* MnSO4 (C2/c): r2SCAN+U net spin moment 0.0 μ_B/atom